HSE06 gives (C4H6O2N2)(C2H2O4)·2H2O (space group P-1) a computed least direct gap of 5.44 eV and a computed band gap with spin-orbit coupling of 5.36 eV.